When a surface Ru atom (bonded to O and 9 Ru, and to Ru of the adsorbate; 1.1 Å below the adsorbate-free surface's top heavy atom) beside the adsorbed product of the step RuCp2 → Ru(C5H5)* + C5H5* on Ru(0001) with one hcp-bound O atom per four top-layer Ru atoms (2×2 periodicity) (θ = 0.99 nm⁻²) is calculated with r2SCAN ΔSCF on r2SCAN+rVV10 geometries (remark: its lab check passed, but had no case like this; the product may have lower forms), the core-level Ru 3d5/2 binding energy (from the Fermi level, calibrated to one measured line) is 280.09 eV, the core-level Ru 3d5/2 binding-energy shift (relative to the substrate's own line) is 0.10 eV, the initial-state part of the Ru 3d5/2 shift (relative to the substrate's own line) is 0.17 eV and the final-state (screening) part of the Ru 3d5/2 shift (relative to the substrate's own line) is -0.07 eV.
When the aqueous cleavage of the Ge-Ge bond of Ge(OH)2-Ge on an edge of a ten-atom cage cut from germanium and capped with H, as on a (100) face (a cluster model of germanium) by HF (3 additional explicit water molecules, 1 M etchant, associative mechanism) is calculated with ωB97M-V/C-PCM//B3LYP-D4 (remark: this method missed its lab check), the Gibbs energy of the product complex relative to the separated reactants (25 °C) is 26.8 kJ/mol.
We ran r2SCAN+rVV10 on the reaction Si3H8(g) + H* → SiH3* + Si2H6(g) (exchange with a surface group; the molecule's Si atom gives one of its own H atoms to the leaving group, and takes the surface's) at a surface Si atom on hydrogen-passivated silicon (001) 2×1 surface with one buried C atom just under the reaction site (2.36 nm² supercell) and found that its length of the new Si-Si bond in the product is 2.35 Å and its length of the new Si-H bond in the product is 1.49 Å.
When an isolated Al⁰–Pt⁰ atom pair (lowest-energy electronic solution found) is calculated with scalar-relativistic r2SCAN, the highest occupied orbital energy (0.6 Å apart) is -6.35 eV, the highest occupied orbital energy (0.7 Å apart) is -5.84 eV, the highest occupied orbital energy (0.8 Å apart) is -5.66 eV, the highest occupied orbital energy (0.9 Å apart) is -4.99 eV, the highest occupied orbital energy (1 Å apart) is -4.45 eV and the highest occupied orbital energy (1.1 Å apart) is -4.21 eV.
We ran r2SCAN on Rh (fcc) sigma-9 (114)[1-10] symmetric tilt boundary containing Co (on the most open Rh site of the GB, 1 solute/1.23 nm²) (remark: this method missed its lab check) and found that its segregation energy from a substitutional site in bulk Rh (negative if bound) is -0.02 eV.
When TS2 for Ga–O bond cleavage in Ga(OH)2(H2O)-OGa(OH)2(H2O) (Ga2O3 cluster model) by aqueous H2PO4⁻ (3 further explicit waters, etchant at 1 mol/L, a path on which the metal first binds the new group; at this point: Ga-O breaks) is calculated with ωB97M-V/SMD//B3LYP-D4, the Ga-O Wiberg bond order (bond to the leaving group) is 0.07, the intrinsic atomic orbital charge on the central Ga is 1.35 e and the intrinsic atomic orbital charge on the leaving O is -0.91 e.
When a Zn atom (bonded to 4 O; to 3 O without the defect; 3.67 Å from the defect) at an O vacancy (charge +2; the missing O was bonded to 2 In, 1 Ga and 1 Zn; nearest metals Ga at 2.2 Å, In at 2.3 Å, In at 2.6 Å, Zn at 3.7 Å and Zn at 3.7 Å) in low-density amorphous InGaZnO4 (5.53 g/cm³) is calculated with LAK on r2SCAN geometries (remark: such values missed their lab check; a learned potential made the glass; includes a lasting rearrangement of the glass), the quadrupole coupling C_Q of ⁶⁷Zn is -31.3 MHz.
We ran HSE06 on r2SCAN+rVV10 geometries on the polar Pca2₁ phase of HfO2 with 3.12 cat.% Mg and compensating vacancies on 1.56% of O sites (epitaxially strained to the (001) plane of the polar phase at -2% biaxial strain, in its own lowest-energy orientation, single Hf31MgO63 SQS) (remark: not checked against measurements) and found that its energy relative to the polar Pca21 film is -35.0 meV per formula unit.
We ran CCSD(T)//ωB97X-D3(BJ) on the POCl + O channel of gas-phase PO2Cl dissociation (remark: not checked against measurements) and found that its bond dissociation energy at 0 K is 4.84 eV.
When gaseous MoSCl (name: chlorosulfidomolybdenum) is calculated with binary-encounter-Bethe (BEB) theory on Hartree-Fock orbitals with an ωB97M-V threshold (remark: not checked against measurements; Hartree-Fock's electronic state may differ from DFT's), the total electron-impact ionization cross section at 70 eV is 11.3 Å², the total electron-impact ionization cross section at 100 eV is 10.8 Å², the total electron-impact ionization cross section at 200 eV is 8.34 Å², the total electron-impact ionization cross section at 500 eV is 4.81 Å² and the total electron-impact ionization cross section at 1000 eV is 2.90 Å².
When the reaction CH3C(CH3)(O)NC(CH3)N* → CH3C(CH3)O* + CH3C(N)N* on Cu(111) is calculated with harmonic transition-state theory on rev-vdW-DF2 (remark: this method missed its lab check on barriers), the log10 of the forward rate constant in s⁻¹ (200 °C) is 3.8, the log10 of the forward rate constant in s⁻¹ (300 °C) is 5.5, the log10 of the forward rate constant in s⁻¹ (400 °C) is 6.8 and the log10 of the backward rate constant in s⁻¹ (300 °C, per site at unit coverages) is 10.8.
We ran HSE06 on r2SCAN geometries on an O atom (bonded to 3 Ga at 1.86 to 1.93 Å) in Ga2O3 with an amorphous structure (defect-free, melt-quenched sample 1) (remark: such values missed their lab check; a learned potential made the glass) and found that its quadrupole coupling C_Q of ¹⁷O is 6.33 MHz.